thermal ALD of CuAl on Al/Cu-terminated η2-CuAl(001) (axes b < c < a) from Cu(P(CH3)3)(acac), then AlH(CH3)2, doses: 10 Pa for 2 s then 100 Pa for 10 s, with 5 s purges, acac: acetylacetonate; a mean-field microkinetic model on RPBE//rev-vdW-DF2 (worse than guessing on published processes) (remark: this model missed its lab check; growth from the precursor alone may be false; the model has no sink for the precursor's carbon, so any that stays limits growth; saturation is unsure, as dense layers rebuild the surface; the cycles deposit an excess of the co-reactant's metal, with solid Al2O3 favoured; the co-reactant alone keeps depositing its own metal; not yet steady); net Al growth per cycle (200 °C): 430 atoms/nm²; net Cu growth per cycle (200 °C): 0.023 atoms/nm²
zinc-blende gallium(III) arsenide (F4̄3m), As_Ga-Te_As pair, charge +1; r2SCAN; Bader charge of As (mean over 3 atoms 5.0 Å from the defect's centre): -0.66 e
a-In-Ga-O (cation ratio In:Ga = 1:5), O atom (neighbours Ga at 1.88 Å (which has 4 O), Ga at 1.88 Å (4 O), Ga at 1.94 Å (4 O)), defect-free, quenched sample 5, 1 eV broadening, energy scale calibrated to ZnO's measured peak; r2SCAN with half a core hole (remark: such values missed their lab check; a learned potential made the glass); onset of the O K-edge absorption (where the cross-section reaches 0.25 Mb): 532.97 eV; centroid of the O K-edge absorption (over 528 to 548 eV): 539.39 eV; peak energy of the O K-edge absorption (1st of 3 peaks): 535.1 eV; peak energy of the O K-edge absorption (2nd of 3 peaks): 538.1 eV; peak energy of the O K-edge absorption (3rd of 3 peaks): 543.2 eV
elementary step CCCH₂CH₂CH(O)CO* + * → CCCH₂CH₂CH(C)O* + O* on Ir(100); harmonic transition-state theory on RPBE//rev-vdW-DF2; log10 of the forward rate constant in s⁻¹ (200 °C): -2.5; log10 of the forward rate constant in s⁻¹ (300 °C): 0.1; log10 of the forward rate constant in s⁻¹ (400 °C): 1.9; log10 of the backward rate constant in s⁻¹ (300 °C, per site at unit coverages): 1.0
a single P adatom on Ag(111); transition-state theory on r2SCAN+rVV10 (remark: this method missed its lab check on barriers; only a scale, as the barrier is under 3 kT); rate per path of hopping in the easiest direction (250 °C): 2.6e+11 s⁻¹; rate per path of hopping in the easiest direction (400 °C): 4.9e+11 s⁻¹
rupture of the Si–O bond of the HSQ model compound SiH(OH)₂–OSiH₃ by the combined action of HF and H₃O⁺ in aqueous media, 3 further explicit waters, etchant at 1 mol/L, its parts already together, associative path; LC-ωPBE-D3(BJ)/SMD//B3LYP-D4 (remark: this method missed its lab check); Gibbs energy of the reactant complex relative to the separated reactants (25 °C): 23.1 kJ/mol
ruthenium aluminide (Pm3̄m), Sn randomly substituted for Al, 25.0 per 100 lattice sites, or 50% of the Al sites; r2SCAN on PBEsol geometries; density of states at the Fermi level: 0.39 states/(eV atom)
aqueous cleavage of the Si-H bond of Si(OH)-H on an edge of a ten-atom cage cut from silicon and capped with H, as on a (100) face (a cluster model of silicon) by HF2⁻ with NH4⁺, 3 further explicit waters, etchant at 1 mol/L, its parts already together, direct path with no adduct; ωB97M-V/SMD//B3LYP-D4 (remark: this method missed its lab check); gas-phase electronic part of the Gibbs energy barrier at 25 °C: 97.0 kJ/mol; continuum solvation part of the Gibbs energy barrier at 25 °C: -48.4 kJ/mol; zero-point part of the Gibbs energy barrier at 25 °C: -4.8 kJ/mol; thermal enthalpy part of the Gibbs energy barrier at 25 °C: 2.0 kJ/mol; entropic (-TΔS) part of the Gibbs energy barrier at 25 °C: 49.2 kJ/mol